Within r2SCAN meta-GGA, quartz (SiO2) [P3_221] (temperature: 300) is found to have a proportion of heat-carrying phonon scattering due to four-phonon interactions in an r2SCAN BTE calculation at room temperature of 27 % and a mean free path above which phonons carry half of the heat at room temperature (Boltzmann transport, r²SCAN) of 7.5 nm. Li3VO4 [P6_3mc] (temperature: 300) was studied in r2SCAN meta-GGA, where its proportion of heat-carrying phonon scattering due to four-phonon interactions in an r2SCAN BTE calculation at room temperature equals 6 % and its mean free path above which phonons carry half of the heat at room temperature (Boltzmann transport, r²SCAN) equals 46.0 nm. SrCuAs [P6_3/mmc] (temperature: 300) was studied in r2SCAN meta-GGA, where its proportion of heat-carrying phonon scattering due to four-phonon interactions in an r2SCAN BTE calculation at room temperature equals 7 % and its mean free path above which phonons carry half of the heat at room temperature (Boltzmann transport, r²SCAN) equals 26.4 nm. Within r2SCAN meta-GGA, Si3O4NF [Cm] (temperature: 300) is found to have a proportion of heat-carrying phonon scattering due to four-phonon interactions in an r2SCAN BTE calculation at room temperature of 33 % and a mean free path above which phonons carry half of the heat at room temperature (Boltzmann transport, r²SCAN) of 12.7 nm. Within r2SCAN+rVV10, Ca3UAs4 [I4/mmm] is found to have a proportion of heat-carrying phonon scattering due to four-phonon interactions in an r2SCAN BTE calculation at room temperature of 16 % and a largest principal value of the r2SCAN BTE lattice thermal conductivity tensor at room temperature of 11.51 W/(m·K). Within r2SCAN meta-GGA, K3TlO2 [Imm2] (temperature: 300) is found to have a proportion of heat-carrying phonon scattering due to four-phonon interactions in an r2SCAN BTE calculation at room temperature of 20 % and a mean free path above which phonons carry half of the heat at room temperature (Boltzmann transport, r²SCAN) of 5.5 nm. Within r2SCAN+rVV10, CsBi5Te8 [C2/m] (temperature: 300) is found to have a proportion of heat-carrying phonon scattering due to four-phonon interactions in an r2SCAN BTE calculation at room temperature of 13 % and a mean free path above which phonons carry half of the heat at room temperature (Boltzmann transport, r²SCAN) of 10.7 nm. Within r2SCAN meta-GGA, AuBiAs6P8 [Pnma] (temperature: 300) is found to have a proportion of heat-carrying phonon scattering due to four-phonon interactions in an r2SCAN BTE calculation at room temperature of 14 % and a mean free path above which phonons carry half of the heat at room temperature (Boltzmann transport, r²SCAN) of 5.9 nm. ThNF [P4/nmm] (temperature: 300) was studied in r2SCAN meta-GGA, where its proportion of heat-carrying phonon scattering due to four-phonon interactions in an r2SCAN BTE calculation at room temperature equals 6 % and its mean free path above which phonons carry half of the heat at room temperature (Boltzmann transport, r²SCAN) equals 7.5 nm. rutile SnO2 (temperature: 300) was studied in r2SCAN meta-GGA, where its proportion of heat-carrying phonon scattering due to four-phonon interactions in an r2SCAN BTE calculation at room temperature equals 4 % and its mean free path above which phonons carry half of the heat at room temperature (Boltzmann transport, r²SCAN) equals 80.2 nm. Ga2HfSe4 [P-3m1] (temperature: 300) was studied in r2SCAN+D4, where its proportion of heat-carrying phonon scattering due to four-phonon interactions in an r2SCAN BTE calculation at room temperature equals 8 % and its mean free path above which phonons carry half of the heat at room temperature (Boltzmann transport, r²SCAN) equals 67.2 nm. Be3Pt2Se5 [I-4m2] (temperature: 300) was studied in r2SCAN meta-GGA, where its proportion of heat-carrying phonon scattering due to four-phonon interactions in an r2SCAN BTE calculation at room temperature equals 6 % and its mean free path above which phonons carry half of the heat at room temperature (Boltzmann transport, r²SCAN) equals 120.2 nm.